V2W3Cr2 (R-3m) was studied in r²SCAN, where its V-site μ_spin magnitude (incl. SOC) equals 0.58 μB and its Cr-site μ_spin magnitude (incl. SOC) equals 0.75 μB.
Within r²SCAN + SOC, Pb5SnBr12 (C2/m, no. 12) is found to have a r²SCAN bandgap including SOC of 1.96 eV.